Within PBEsol, a neutral V-on-Ag antisite in V2AgO6 (space group P-1) (36-atom cell) is found to have a mean outward NN displacement Δr around the defect of -0.237 Å and a largest atomic shift in the host crystal of 0.759 Å.
A neutral C vacancy (next to 3 Nb and 3 Ta) in TiTa2NbC3 (space group R3m) (28-atom cell) was studied in r2SCAN, where its mean outward NN displacement Δr around the defect equals 0.010 Å and its largest atomic shift in the host crystal equals 0.055 Å.
A neutral lithium monovacancy in rhombohedral LiLuS2 (space group R-3m) (28-atom supercell) was studied in r2SCAN, where its mean outward NN displacement Δr around the defect equals 0.054 Å and its largest atomic shift in the host crystal equals 0.058 Å.
Within r2SCAN, a neutral iridium monovacancy in cubic Ba2IrMnO6 (space group Fm-3m) (40-atom supercell) is found to have a mean outward NN displacement Δr around the defect of 0.255 Å and a largest atomic shift in the host crystal of 0.255 Å.
A neutral Y-on-Ga antisite (site 1 of 3) in MgY4Ga3 (space group P4/mmm) (32-atom cell) was studied in r2SCAN, where its mean outward NN displacement Δr around the defect equals 0.156 Å and its largest atomic shift in the host crystal equals 0.260 Å.
Within r2SCAN, a neutral I vacancy (next to 1 Mn) in Cs3MnI5 (space group I4/mcm) (36-atom cell) is found to have a mean outward NN displacement Δr around the defect of 0.473 Å and a largest atomic shift in the host crystal of 0.473 Å.
A neutral Sn vacancy in SnSi5C6 (space group P-4m2) (48-atom cell) was studied in r2SCAN, where its mean outward NN displacement Δr around the defect equals 0.105 Å and its largest atomic shift in the host crystal equals 0.105 Å.
A neutral aluminum antisite on the titanium site in tetragonal TiMo5Al2 (space group P-4m2) (32-atom supercell) was studied in r2SCAN, where its mean outward NN displacement Δr around the defect equals 0.006 Å and its largest atomic shift in the host crystal equals 0.061 Å.
Within r2SCAN, a neutral oxygen monovacancy in cubic Sr2TiOsO6 (space group Fm-3m) (40-atom supercell) is found to have a mean outward NN displacement Δr around the defect of -0.078 Å and a largest atomic shift in the host crystal of 0.209 Å.
Within HSE06, a neutral P vacancy (site 2 of 2) in Al7P4As3 (space group P1) (28-atom cell) is found to have a mean outward NN displacement Δr around the defect of -0.199 Å and a largest atomic shift in the host crystal of 0.364 Å.
Within r2SCAN, a neutral lithium antisite on the zinc site in rhombohedral Li4ZnN2 (space group R-3m) (28-atom supercell) is found to have a mean outward NN displacement Δr around the defect of 0.058 Å and a largest atomic shift in the host crystal of 0.060 Å.
A neutral Nb vacancy in LaNb2Al4 (space group I4/mmm) (28-atom cell) was studied in r2SCAN, where its mean outward NN displacement Δr around the defect equals 0.106 Å and its largest atomic shift in the host crystal equals 0.254 Å.
Within r2SCAN, a neutral lanthanum monovacancy (12-fold site) in monoclinic La2Zn2In3 (space group P2_1/m) (28-atom supercell) is found to have a mean outward NN displacement Δr around the defect of -0.035 Å and a largest atomic shift in the host crystal of 0.176 Å.
Within r2SCAN, a neutral titanium antisite on the tantalum site (site 1 of 2) in trigonal Ta2TiC3 (space group P-3m1) (48-atom supercell) is found to have a mean outward NN displacement Δr around the defect of -0.015 Å and a largest atomic shift in the host crystal of 0.019 Å.
Within r2SCAN, a neutral rhodium monovacancy (next to 6 Ga, 6 Rh and 2 Sc) in orthorhombic ScRh4Ga3 (space group Pmmm) (32-atom supercell) is found to have a mean outward NN displacement Δr around the defect of -0.029 Å and a largest atomic shift in the host crystal of 0.122 Å.
A neutral nitrogen monovacancy (site 3 of 3) in trigonal Ga5AlN5As (space group P3) (36-atom supercell) was studied in r2SCAN, where its mean outward NN displacement Δr around the defect equals -0.072 Å and its largest atomic shift in the host crystal equals 0.167 Å.